Calculated properties

* NH$_{2}$/NH-terminated amorphous Si$_{3}$N$_{4}$ (4.3 NH$_{2}$/nm², 4.3 NH/nm²), reaction [C5H7O2]* + RuCp2 → C5H5* + [C5H7O2]Ru(C5H5) (RuCp2 = bis(cyclopentadienyl)ruthenium) at a full inhibitor layer of acetylacetone (enol) (bound by Hacac + NH2* → C5H7O2* + NH3; 3.4 per nm²), supercell area 1.16 nm², p$_{gas}$ = 10 Pa: transition-state theory on ωB97M-V//r²SCAN+rVV10 (remark: not checked against measurements; from a constrained structure, not a true saddle; its edge-sharing tetrahedra may be unusually reactive; one patch of a glass that a learned potential made; the final products' energy is unknown; the slab has a lower form; with estimated vibrations) log10(net TOF / s⁻¹) at 150 °C, without competing reactions -80.3, log10(net TOF / s⁻¹) at 250 °C, without competing reactions -65.0, log10(net TOF / s⁻¹) at 350 °C, without competing reactions -54.7
* bare Mo(110), reaction Mo(MeCp)(CO)2(NO) → Mo(MeCp)(CO)2(NO)* (between the inhibitors; Mo(MeCp)(CO)2(NO) = dicarbonyl(methylcyclopentadienyl)(nitrosyl)molybdenum) at a full inhibitor layer of (dimethylamino)trimethylsilane (bound by SiMe3(NMe2) → SiC5H14N* + ½ H2; 2.0 per nm²), 1.54 nm² cell, gas at 10 Pa: transition-state theory on r²SCAN+rVV10 (remark: not checked against measurements; from a constrained structure, not a true saddle; the inhibitors move aside, over an unknown barrier; the top may be a constrained point on the way into the layer; with estimated vibrations) log10(net TOF / s⁻¹) at 150 °C, without competing reactions -0.4, log10(net TOF / s⁻¹) at 250 °C, without competing reactions -0.7, log10(net TOF / s⁻¹) at 350 °C, without competing reactions -0.9
* clean tungsten (110) surface, reaction [C5H7O2]* + Mo(C6H6)2 → [C5H7O2]Mo(C6H6)* + C6H6 at a full inhibitor layer of acetylacetone (enol) (bound by Hacac → C5H7O2* + ½ H2; 2.7 per nm²), supercell area 1.48 nm², p$_{gas}$ = 10 Pa: transition-state theory on r²SCAN+rVV10 (remark: not checked against measurements; a spectator ligand has slipped on or left its metal; a structure isn't fully relaxed; from a constrained structure, not a true saddle; with estimated vibrations) log10(net TOF / s⁻¹) at 150 °C, without competing reactions -18.3, log10(net TOF / s⁻¹) at 250 °C, without competing reactions -15.1, log10(net TOF / s⁻¹) at 350 °C, without competing reactions -12.9
* a-SiO$_{2}$ with a surface OH coverage of 4.1 per nm², reaction O-H* + HfCp(NMe2)3 → O-Hf(C5H5)(NMe2)2* + HNMe2 (HfCp(NMe2)3 = (cyclopentadienyl)tris(dimethylamido)hafnium) at a full inhibitor layer of butylphosphonic acid (bound by BuPO3H2 + OH* → PC4H10O3* + H2O; 3.4 per nm²), less one molecule per cell,, supercell area 1.45 nm², p$_{gas}$ = 10 Pa: transition-state theory on rev-vdW-DF2//r²SCAN+rVV10 (remark: not checked against measurements; a spectator ligand has slipped on or left its metal; one patch of a glass that a learned potential made; the slab has a lower form; with estimated vibrations) log10(net TOF / s⁻¹) at 150 °C, without competing reactions -11.5, log10(net TOF / s⁻¹) at 250 °C, without competing reactions -10.3, log10(net TOF / s⁻¹) at 350 °C, without competing reactions -9.4
* a-Al$_{2}$O$_{3}$ with a surface OH coverage of 7.2 per nm², reaction Ru(tmm)(CO)3 → Ru(tmm)(CO)2* + CO (Ru(tmm)(CO)3 = tricarbonyl(trimethylenemethane)ruthenium) at a full inhibitor layer of bis(dimethylamino)dimethylsilane (bound by SiMe2(NMe2)2 + H* → SiC4H12N* + C2H7N; 1.8 per nm²), supercell area 1.11 nm², p$_{gas}$ = 10 Pa: transition-state theory on HSE06-D3(BJ)//r²SCAN+rVV10 (remark: not checked against measurements; from a constrained structure, not a true saddle; one patch of a glass that a learned potential made; the slab has a lower form; with estimated vibrations) log10(net TOF / s⁻¹) at 150 °C, without competing reactions -25.3, log10(net TOF / s⁻¹) at 250 °C, without competing reactions -20.5, log10(net TOF / s⁻¹) at 350 °C, without competing reactions -17.3
* bare Ru(0001), reaction [C6H5N]H* + Hf(OtBu)4 → [C6H5N]Hf(OtBu)3* + tBuOH (Hf(OtBu)4 = tetrakis(tert-butoxo)hafnium) at a full inhibitor layer of aniline (bound by aniline → C6H6N* + ½ H2; 1.9 per nm²), 1.57 nm² cell, gas at 10 Pa: transition-state theory on r²SCAN+rVV10 (remark: not checked against measurements; with estimated vibrations) log10(net TOF / s⁻¹) at 150 °C, without competing reactions 0.7, log10(net TOF / s⁻¹) at 250 °C, without competing reactions -0.2, log10(net TOF / s⁻¹) at 350 °C, without competing reactions -0.8
* amorphous HfO2 with 6.7 OH per nm², reaction O-H* + Hf(MeCp)2Me(OMe) → O-Hf(MeCp)2Me* + MeOH (Hf(MeCp)2Me(OMe) = methoxo(methyl)bis(methylcyclopentadienyl)hafnium) at a full inhibitor layer of butylphosphonic acid (bound by BuPO3H2 + OH* → PC4H10O3* + H2O; 3.3 per nm²), 1.19 nm² cell, gas at 10 Pa: transition-state theory on optB88-vdW//r²SCAN+rVV10 (remark: not checked against measurements; a spectator ligand has slipped on or left its metal; no saddle was found; one patch of a glass that a learned potential made; the products lie above the transition state; with estimated vibrations) log10(net TOF / s⁻¹) at 150 °C, without competing reactions -26.6, log10(net TOF / s⁻¹) at 250 °C, without competing reactions -21.9, log10(net TOF / s⁻¹) at 350 °C, without competing reactions -18.7
* clean TiN(100), reaction Ru(dmbd)(CO)3 → Ru(CO)3* + dmbd* (Ru(dmbd)(CO)3 = tricarbonyl(2,3-dimethylbutadiene)ruthenium) at a full inhibitor layer of butylphosphonic acid (bound by BuPO3H2 → PC4H10O3* + ½ H2; 5.6 per nm²), supercell area 1.78 nm², p$_{gas}$ = 10 Pa: transition-state theory on r²SCAN+rVV10 (remark: not checked against measurements; a structure isn't fully relaxed; a surface atom is drawn up, over an unknown barrier; from a constrained structure, not a true saddle; its electronic state is in doubt; the final products' energy is unknown; the inhibitors move aside, over an unknown barrier; with estimated vibrations) log10(net TOF / s⁻¹) at 150 °C, without competing reactions -112.0, log10(net TOF / s⁻¹) at 250 °C, without competing reactions -91.3, log10(net TOF / s⁻¹) at 350 °C, without competing reactions -77.2